Computed values

According to r2SCAN+rVV10 with HSE06 band edges, Fm3̄m TiN(100) on a P4₂/mnm MgSb₂O₆(001) substrate (remark: this method failed a lab check: a barrier's change between two metals on one substrate) has an electron barrier height of 0.0186 eV and a hole barrier height of 3.25 eV.
At the r2SCAN+rVV10 level, I4̄ Cu₂ZnSnS₄(100) with an I4/mmm NbPd₃(001) overlayer shows a shortest film–substrate distance of 2.40 Å and an interface dipole of -0.165 eV.
At the r2SCAN+rVV10 level, Pm-3m MgAu(110) on Im-3m Cs(110) shows a work of separation of 0.737 J/m^2, a shortest film–substrate distance of 3.41 Å and a junction contact potential of 2.05 eV.
At the r2SCAN+rVV10 level, F4̄3m ZnS(110) with a P4/nmm SrTiN₂(001) overlayer, coincidence cell 2 shows a work of separation of 0.594 J/m^2, a shortest film–substrate distance of 1.96 Å and an interface dipole of -1.82 eV.
At the r2SCAN+rVV10 with HSE06 band edges level, a bilayer with PtTe₂ on top of MoS₂ shows a conduction band offset ΔEc (positive if lower in MoS₂) of 0.175 eV.
According to r2SCAN+rVV10, I4̄2d ZnCN₂(110) with a P3̄m1 HfSe₂(0001) overlayer has a work of separation of 0.276 J/m^2, a shortest film–substrate distance of 2.97 Å and an interface dipole of -0.403 eV.
According to r2SCAN+rVV10 with HSE06 band edges, Ti(0001) on SrHfO3(001) (orthorhombic perovskite structure) has an electron barrier height of 0.966 eV.
At the r2SCAN with HSE06 band edges level, a Zr₃Pt/a-Al₂O₃ gate stack (remark: a learned potential made the glass; doubtful) shows a hole barrier height of 4.59 eV.
At the r2SCAN+rVV10 level, F4̄3m InSb(110) with a Pnma ThSe₂(100) overlayer shows a work of separation of 0.256 J/m^2, a shortest film–substrate distance of 2.59 Å and an interface dipole of 1.35 eV.
At the r2SCAN+rVV10 level, I4/mmm Ba₂ZnN₂(001) with a P3̄m1 SrZn₂P₂(101̄1) overlayer, coincidence cell 2 shows a work of separation of 1.20 J/m^2, a shortest film–substrate distance of 2.03 Å and an interface dipole of 2.44 eV.
According to r2SCAN+rVV10, P6₃/mmc MoS₂(0001) with an I4/mmm WSi₂(101) overlayer has a shortest film–substrate distance of 2.78 Å and an interface dipole of -0.0123 eV.
At the r2SCAN+rVV10 with HSE06 band edges level, Pt₃Sn(111) on top of Ga₂O₃(100) (β-gallia type) shows an electron barrier height of 1.12 eV.
At the r2SCAN+rVV10 level, P63/mcm Ti5Si3(10-11) on P31c Si3N4(10-10) (remark: this method failed a lab check: work of separation) shows a work of separation of 2.96 J/m^2.
At the a dielectric-dependent hybrid + SOC level, the SrZrO₃/BaTiO₃ heterojunction on a (001) SrZrO₃ substrate (remark: this method failed a lab check: barrier for electrons) shows a conduction band offset ΔEc (positive if lower in SrZrO₃) of -1.95 eV.
At the r2SCAN+rVV10 with HSE06 band edges level, the P6₃/mmc InGaO₃(0001)/P6₃mc ZnO(0001)A heterojunction shows a valence band offset ΔEv (positive if lower in ZnO) of -0.288 eV and a conduction band offset ΔEc (positive if lower in ZnO) of 0.487 eV.
At the r2SCAN+rVV10 level, Fm-3m Rb2S(111) on P63/mmc MoTe2(0001) shows a work of separation of 0.218 J/m^2, a shortest film–substrate distance of 3.59 Å and an interface dipole of -1.27 eV.